near-interfacial V_O defect containing 2 added F atoms, a-SiO<sub>2</sub> on a-InGaZnO<sub>4</sub>, 0.8 Å from interface 1 on the amorphous InGaZnO<sub>4</sub> side
functional: r2SCAN meta-GGA
remark: one site in one model; a lower structure may be missing; not checked against measurements
ΔE of the passivation reaction with F<sub>2</sub> molecules as reference, E<sub>F</sub> = midgap of a-InGaZnO<sub>4</sub> (ΔE < 0 exothermic): -6.34 eV
passivation energy from 2 HF with H<sub>2</sub> as by-product, negative when exothermic, Fermi level mid-gap in amorphous InGaZnO<sub>4</sub>: -0.70 eV